| Formula | Space group | Functional | Result |
|---|---|---|---|
| CoNaRbBr4 | P2_1/m, No. 11 | HSE06 | computed direct band gap 4.24 eV |
| C9H16N3O5P | P-1 | r²SCAN+rVV10 | computed direct band gap 3.41 eV |
| NbInMg2N4 | Pmn2_1, No. 31 | r2SCAN | computed direct band gap 3.08 eV |
| Bi6WO12 | R-3 | HSE06 | computed direct band gap 3.67 eV; computed E_gap with SO coupling 2.83 eV; computed minimum direct band gap with spin-orbit coupling 3.18 eV |